Simulation summary

Task: estimate the HISS result for regular O site near the interface between amorphous In3GaZn2O8 and amorphous HfO2 on top of it (1.6 Å into the amorphous In3GaZn2O8 from interface 2, total charge +1, reaction: O-H → H on another O, sought towards the channel's middle) (remark: one path at one site in one model; the reactants have a lower arrangement; the products have a lower arrangement; not checked against measurements).
Answer: E_FS − E_IS 0.33 eV

Q: What does LAK ΔSCF on r²SCAN geometries give for an O atom (neighbours In at 2.12 Å (which has 5 O), In at 2.17 Å (6 O), In at 2.20 Å (6 O), In at 2.30 Å (6 O)) in amorphous oxide of In and Ga in the atomic ratio 1:1 (defect-free, quenched sample 3) (remark: not checked against measurements; a learned potential made the glass)?
A: The O 1s core-level shift (CLS) from the mean O binding energy in the pristine film is -0.12 eV.

Task: estimate the r²SCAN-D4//ωB97X-D3(BJ) result for the gas-phase dissociative electron attachment e⁻ + ZnCl(OiPr) → ZnCl + OiPr⁻ (remark: not checked against measurements).
Answer: thermodynamic threshold (T = 0 K) 1.77 eV

Task: estimate the r²SCAN + T-matrix and Boltzmann transport result for Ti(Mg) in MgO (charge +2, no free-carrier scattering, 1e20 defects/cm³) (remark: this method missed its lab check on dopants that give free carriers; the defect's scattering is probably a little low).
Answer: k_L (T = 300 K, boundary scattering length 20 nm) 16.8 W m-1 K-1, k_L (T = 300 K, boundary scattering length 100 nm) 26.5 W m-1 K-1 and k_L (T = 300 K, boundary scattering length 1000 nm) 36.1 W m-1 K-1